Calculated properties

amorphous In-Ga-Zn-O (In:Ga:Zn = 10:1:1), In atom (with a share of the trapped electrons; neighbours O at 2.13, 2.14, 2.15 and 2.33 Å; nearest metal In at 2.74 Å; 4.39 Å from the defect) at interstitial H (charge -1; as a hydroxyl; nearest metals Ga at 2.4 Å, In at 2.6 Å, In at 2.7 Å, In at 2.7 Å and In at 3.2 Å)
functional: r2SCAN
remark: not checked against measurements; a learned potential made the glass; metals trap two of the electrons, and in HSE06 such forms are almost never as stable as charge +1; includes a lasting rearrangement of the glass; without the cell's charged background, about 0.2 eV higher per unit of positive charge; with the core hole its sign may differ
initial-state In 1s binding-energy shift (relative to its element's mean in the defect-free film): 0.23 eV
initial-state In 1s binding-energy shift (relative to the same atom without the defect): 0.25 eV

amorphous In-Ga oxide (In:Ga = 2:1), In atom (bonded to 5 O; 3.60 Å from the defect) at interstitial H (charge -1; as H on metal; nearest metals Ga at 1.6 Å, In at 2.1 Å, In at 2.6 Å, In at 3.2 Å and In at 3.5 Å)
functional: r2SCAN
remark: not checked against measurements; a learned potential made the glass; usually not the lowest form at this charge; without the cell's charged background, about 0.2 eV higher per unit of positive charge; with the core hole its sign may differ
initial-state In 1s binding-energy shift (relative to its element's mean in the defect-free film): 0.09 eV
initial-state In 1s binding-energy shift (relative to the same atom without the defect): -0.07 eV

amorphous ternary oxide containing indium and zinc in a mole ratio of 5 to 1, In atom (neighbours O at 2.11, 2.14, 2.15, 2.23, 2.30 and 2.40 Å; nearest metal In at 3.21 Å), quenched structure 5, no defects
functional: r2SCAN
remark: not checked against measurements; a learned potential made the glass
initial-state In 1s binding-energy shift (relative to its element's mean in the defect-free film): -0.01 eV

amorphous In-Zn oxide (In:Zn = 2:1), In atom (bonded to 6 O; 3.32 Å from the defect) at interstitial H (charge -1; as H on metal; nearest metals Zn at 2.0 Å, In at 2.0 Å, Zn at 2.0 Å, Zn at 2.3 Å and Zn at 3.1 Å)
functional: r2SCAN
remark: not checked against measurements; a learned potential made the glass; it may ionize in a larger cell; usually not the lowest form at this charge; without the cell's charged background, about 0.2 eV higher per unit of positive charge; with the core hole its sign may differ
initial-state In 1s binding-energy shift (relative to its element's mean in the defect-free film): -0.29 eV
initial-state In 1s binding-energy shift (relative to the same atom without the defect): 0.06 eV

amorphous ternary oxide containing indium and zinc in a mole ratio of 1 to 1, In atom (bonded to 5 O; 3.83 Å from the defect) at an O vacancy holding one H (charge +1; as H on metal; the missing O was bonded to 1 In and 2 Zn; nearest metals Zn at 1.8 Å, Zn at 1.9 Å, In at 2.4 Å, In at 3.4 Å and Zn at 3.5 Å)
functional: r2SCAN
remark: not checked against measurements; a learned potential made the glass; without the cell's charged background, about 0.2 eV higher per unit of positive charge; with the core hole its sign may differ
initial-state In 1s binding-energy shift (relative to its element's mean in the defect-free film): -0.09 eV
initial-state In 1s binding-energy shift (relative to the same atom without the defect): 0.00 eV

amorphous In-Ga-Zn oxide (In:Ga:Zn = 4:1:1), In atom (with a share of the trapped electrons; neighbours O at 2.13, 2.18, 2.19, 2.28 and 2.36 Å; nearest metal In at 2.92 Å; 2.16 Å from the defect) at an O vacancy (charge 0; the missing O was bonded to 4 In; nearest metals In at 1.9 Å, In at 2.2 Å, In at 2.3 Å, In at 2.7 Å and In at 3.9 Å)
functional: r2SCAN
remark: not checked against measurements; a learned potential made the glass; with the core hole its sign may differ
initial-state In 1s binding-energy shift (relative to its element's mean in the defect-free film): 0.36 eV
initial-state In 1s binding-energy shift (relative to the same atom without the defect): 0.28 eV

amorphous ternary oxide containing indium and gallium in a mole ratio of 1 to 2, In atom (with a share of the trapped electrons; neighbours O at 2.10, 2.10 and 2.17 Å; nearest metal Ga at 2.50 Å; 4.76 Å from the defect) at interstitial H (charge -1; as a hydroxyl; nearest metals Ga at 2.3 Å, Ga at 2.4 Å, Ga at 2.6 Å, Ga at 3.0 Å and In at 3.3 Å)
functional: r2SCAN
remark: not checked against measurements; a learned potential made the glass; metals trap two of the electrons, and in HSE06 such forms are almost never as stable as charge +1; without the cell's charged background, about 0.2 eV higher per unit of positive charge; with the core hole its sign may differ
initial-state In 1s binding-energy shift (relative to its element's mean in the defect-free film): 0.26 eV
initial-state In 1s binding-energy shift (relative to the same atom without the defect): -0.29 eV

amorphous In-Ga-Zn-O (In:Ga:Zn = 3:2:1), In atom (bonded to 6 O; 3.45 Å from the defect) at an O vacancy (charge +2; the missing O was bonded to 1 In, 1 Ga and 2 Zn; nearest metals Ga at 2.3 Å, Zn at 2.3 Å, Zn at 2.5 Å, In at 2.6 Å and Zn at 3.1 Å)
functional: r2SCAN
remark: not checked against measurements; a learned potential made the glass; without the cell's charged background, about 0.2 eV higher per unit of positive charge; with the core hole its sign may differ
initial-state In 1s binding-energy shift (relative to its element's mean in the defect-free film): 0.38 eV
initial-state In 1s binding-energy shift (relative to the same atom without the defect): 0.16 eV